When a Cl atom (bonded to Si of the surface) of the adsorbed product of the step SiMe3Cl → SiMe3* + Cl* on Si(100)-p(2×2) (clean, buckled dimers) (coverage 0.85 per nm²) is calculated with HSE06 ΔSCF on r²SCAN+rVV10 geometries (remark: not checked against measurements; the product may have lower forms), the core-level Cl 2p3/2 binding-energy shift (relative to Cl bonded to Si in gaseous SiMe3Cl) is -1.31 eV.
When a Cl atom (in Cl3Hf; bonded to Hf) of the adsorbed product of the step O-H* + HfCl4 → O-HfCl3* + HCl on hydroxylated α-Al$_{2}$O$_{3}$(1$\bar{1}$02) surface with 4.1 terminal and 4.1 bridging OH groups per nm² (coverage 0.82 per nm²) is calculated with r²SCAN ΔSCF on r²SCAN+rVV10 geometries (remark: not checked against measurements; the product may have lower forms), the core-level Cl 2p3/2 binding-energy shift (relative to Cl bonded to Hf in gaseous HfCl4) is -2.36 eV, the initial-state part of the Cl 2p3/2 shift (relative to Cl bonded to Hf in gaseous HfCl4) is -1.49 eV and the final-state (screening) part of the Cl 2p3/2 shift (relative to Cl bonded to Hf in gaseous HfCl4) is -0.87 eV.